Formula; System; Method; Remark; E_elec(S = 1/2) − E_elec(S = 3/2) [eV]
gaseous WO(NMe2); name: (dimethylamido)oxotungsten; r²SCAN-D4//ωB97X-D3(BJ); the doublet is spin-contaminated, so the true gap may differ much; 0.18
gaseous Nb(NtBu)Br⁻; quartet, anion of: bromo(tert-butylimido)niobium; PBE0-D3(BJ)//ωB97X-D3(BJ); the doublet is spin-contaminated, so the true gap may differ much; 0.36
gaseous CoCp(C2H4)⁺; quartet, cation of: (cyclopentadienyl)(ethylene)cobalt; PBE0-D3(BJ)//ωB97X-D3(BJ); the doublet is spin-contaminated, so the true gap may differ much; 0.43
gaseous RhI⁺; quartet, cation of: rhodium monoiodide; B2GP-PLYP-D3(BJ)//ωB97X-D3(BJ); "the doublet is spin-contaminated, so the true gap may differ much; a ground state's spin is unsure"; 0.17